Calculated properties

Task: estimate the r²SCAN result for AlNi5Sc2B2 (space group P4/mbm).
Answer: mean atoms-in-molecules (AIM) basin volume for Sc 9.7 Å^3, mean atoms-in-molecules (AIM) basin volume for Ni 14.1 Å^3, mean atoms-in-molecules (AIM) basin volume for Al 8.2 Å^3 and mean atoms-in-molecules (AIM) basin volume for B 8.6 Å^3

Task: estimate the r²SCAN result for CuLaO2 (space group P63/mmc).
Answer: effective mass of electrons 0.93 m_e

Q: What does r²SCAN give for Ga4AuLa (space group P21/m)?
A: The La 5d PDOS at EF (states/eV/La atom) is 0.47, the La 4f PDOS at EF (states/eV/La atom) is 0.14, the Au 5d PDOS at EF (states/eV/Au atom) is 0.099, the Ga 4s PDOS at EF (states/eV/Ga atom) is 0.095 and the Ga 4p PDOS at EF (states/eV/Ga atom) is 0.24.

Q: What does r²SCAN give for Sn6Cu3Y2 (space group I4mm)?
A: The yttrium 4d occupation number per atom is 2.2, the DOS-weighted average of E − EF over occupied Y 4d states is -2.42 eV, the copper 3d occupation number per atom is 9.7, the DOS-weighted average of E − EF over occupied Cu 3d states is -3.56 eV, the tin 5s occupation number per atom is 1.4 and the DOS-weighted average of E − EF over occupied Sn 5s states is -7.59 eV.

Task: estimate the r²SCAN result for CuRh4Mn3 (space group Pmmm).
Answer: magnetization M 0.00 μB/atom

Q: What does r²SCAN give for AgPt4La2Sb3 (space group P-4m2)?
A: The volume-normalized absorption cross section of a small nanosphere in water (400–700 nm) is 16 μm²/μm³ and the volume-normalized absorption cross section of a small nanosphere in water (700–1350 nm) is 7.1 μm²/μm³.

Task: estimate the r²SCAN result for Ti6As2O (space group C2/m) (remark: metallic, and in good metals electrons carry most of the heat).
Answer: ratio of bulk modulus to shear modulus 1.97, longitudinal elastic wave velocity (vl) 6.80 km/s, shear sound velocity 3.74 km/s, mean sound velocity vm 4.17 km/s, T_Debye 508 K and κ_min 1.3 W/m-K

Q: What does r²SCAN give for Hf3TiAs2P2 (space group P3m1)?
A: The D(EF) is 0.28 per eV per atom.